Simulation summary

According to SevenNet-l3i5 (machine-learned potential), Sb3S4 (space group #176) has a formation energy of -0.1 eV/atom.

According to PBE+U, Cs2GdAgCl6 (space group Fm-3m) has a formation energy of -2.2 eV/atom.

At the MACE-MPA-0 (machine-learned potential) level, Y2PTe2O (space group #164) shows a formation energy of -1.1 eV/atom.

At the PBE level, Nb2Zr4N3 (space group #12) shows a formation energy of -1.1 eV/atom.